r²SCAN with HSE06's shift run on melt-quenched amorphous Al24.2Hf16.1O41.8N17.9 (remark: a learned potential made the glass) finished: computed Eg (Tauc) = 4.362 eV, refractive index at 633 nm = 2.036
r²SCAN with HSE06's shift run on amorphous Si65Zn35 oxide (remark: a learned potential made the glass) finished: computed Eg (Tauc) = 4.448 eV, refractive index at 633 nm = 1.581